Computed values

Q: What does DFT (PBEsol) give for NbCo₂Si₂ (#139)?
A: The phonon-limited electrical resistivity at 300 K in the lowest-resistivity direction is 8.14 micro-ohm cm, the ratio of the largest to the smallest principal resistivity is 2.50 and the resistivity of a square wire of width 8 nm at 300 K is 15.7 micro-ohm cm.

Q: What does DFT (PBEsol) give for Ni₃Pd₃Si₂P (#189)?
A: The phonon-limited electrical resistivity at 300 K in the lowest-resistivity direction is 10.08 micro-ohm cm, the ratio of the largest to the smallest principal resistivity is 1.79, the electron-phonon resistivity at 77 K in the Ziman approximation is 1.97 micro-ohm cm, the temperature coefficient of the phonon-limited resistivity at 300 K is 0.36 % per K, the Drude scattering time τ at 300 K is 27.2 fs and the plasma frequency (PBEsol) is 3.90 eV.

Task: estimate the DFT (PBEsol) result for KPtC₆Sb₂ (#156).
Answer: phonon-limited electrical resistivity at 300 K in the lowest-resistivity direction 16.37 micro-ohm cm, ratio of the largest to the smallest principal resistivity 91.76, electron-phonon resistivity at 77 K in the Ziman approximation 4.89 micro-ohm cm, temperature coefficient of the phonon-limited resistivity at 300 K 0.369 % per K, Drude scattering time τ at 300 K 22.9 fs and plasma frequency (PBEsol) 2.96 eV

Q: What does DFT (PBEsol) give for Zr₆RuTe₂ (#189)?
A: The phonon-limited electrical resistivity at 300 K in the lowest-resistivity direction is 26.30 micro-ohm cm, the ratio of the largest to the smallest principal resistivity is 4.68, the electron-phonon resistivity at 77 K in the Ziman approximation is 9.67 micro-ohm cm, the temperature coefficient of the phonon-limited resistivity at 300 K is 0.35 % per K, the Drude scattering time τ at 300 K is 7.4 fs and the plasma frequency (PBEsol) is 3.45 eV.

Q: What does DFT (PBEsol) give for NiAlSi (#216)?
A: The phonon-limited electrical resistivity at 300 K in the lowest-resistivity direction is 6.53 micro-ohm cm, the ratio of the largest to the smallest principal resistivity is 1.00, the electron-phonon resistivity at 77 K in the Ziman approximation is 0.58 micro-ohm cm, the temperature coefficient of the phonon-limited resistivity at 300 K is 0.41 % per K, the Drude scattering time τ at 300 K is 14.1 fs and the plasma frequency (PBEsol) is 7.30 eV.

Q: What does DFT (PBEsol) give for ThIrGe (#189)?
A: The phonon-limited electrical resistivity at 300 K in the lowest-resistivity direction is 31.91 micro-ohm cm, the ratio of the largest to the smallest principal resistivity is 1.78, the electron-phonon resistivity at 77 K in the Ziman approximation is 9.37 micro-ohm cm, the temperature coefficient of the phonon-limited resistivity at 300 K is 0.344 % per K, the Drude scattering time τ at 300 K is 20.6 fs and the plasma frequency (PBEsol) is 2.30 eV.

Task: estimate the DFT (PBEsol) result for SrPd₂As₂ (#139).
Answer: phonon-limited electrical resistivity at 300 K in the lowest-resistivity direction 17.85 micro-ohm cm, ratio of the largest to the smallest principal resistivity 2.27, electron-phonon resistivity at 77 K in the Ziman approximation 6.07 micro-ohm cm, temperature coefficient of the phonon-limited resistivity at 300 K 0.34 % per K, Drude scattering time τ at 300 K 7.2 fs and plasma frequency (PBEsol) 4.88 eV

Q: What does DFT (PBEsol) give for BaPt₂ (#227)?
A: The phonon-limited electrical resistivity at 300 K in the lowest-resistivity direction is 26.04 micro-ohm cm, the ratio of the largest to the smallest principal resistivity is 1.00, the electron-phonon resistivity at 77 K in the Ziman approximation is 5.53 micro-ohm cm, the temperature coefficient of the phonon-limited resistivity at 300 K is 0.34 % per K, the Drude scattering time τ at 300 K is 13.5 fs and the plasma frequency (PBEsol) is 3.73 eV.